Computed values

When TiH(NH2)F* → TiH(NH2)* + F* on N/Ti-terminated TiN(100) is calculated with harmonic transition-state theory on RPBE//rev-vdW-DF2, the log10 of the forward rate coefficient in s⁻¹ at 200 °C is -3.9, the log10 of the forward rate coefficient in s⁻¹ at 300 °C is -1.0, the log10 of the forward rate coefficient in s⁻¹ at 400 °C is 1.0 and the log10 of the backward rate constant in site⁻¹ s⁻¹ at 300 °C and unit coverages is 6.8.

When the reaction MoO(NH2)Cl3* → MoO(NH)Cl3* + H* on Mo/N-terminated β-Mo2N(001) is calculated with harmonic transition-state theory on RPBE//rev-vdW-DF2, the log10 of the forward rate coefficient in s⁻¹ at 200 °C is -1.8, the log10 of the forward rate coefficient in s⁻¹ at 300 °C is 0.8, the log10 of the forward rate coefficient in s⁻¹ at 400 °C is 2.7 and the log10 of the backward rate constant in site⁻¹ s⁻¹ at 300 °C and unit coverages is 1.6.

When the reaction cyclo[C(CH2CH3)CH2CH2CHCH]* → EtCpH* + H* on Al-terminated RuAl(100) (EtCpH: 1-ethylcyclopentadiene) is calculated with harmonic transition-state theory on r²SCAN+rVV10//rev-vdW-DF2 (remark: the same calculation in rev-vdW-DF2 missed its lab check on barriers), the log10 of the forward rate coefficient in s⁻¹ at 200 °C is 1.0, the log10 of the forward rate coefficient in s⁻¹ at 300 °C is 3.1, the log10 of the forward rate coefficient in s⁻¹ at 400 °C is 4.5 and the log10 of the backward rate constant in site⁻¹ s⁻¹ at 300 °C and unit coverages is 5.9.

We ran harmonic transition-state theory on RPBE//rev-vdW-DF2 on *MoOF2 → *MoOF + *F over Mo(111) and found that its log10 of the forward rate coefficient in s⁻¹ at 200 °C is 11.7, its log10 of the forward rate coefficient in s⁻¹ at 300 °C is 12.0, its log10 of the forward rate coefficient in s⁻¹ at 400 °C is 12.1 and its log10 of the backward rate constant in site⁻¹ s⁻¹ at 300 °C and unit coverages is 11.0.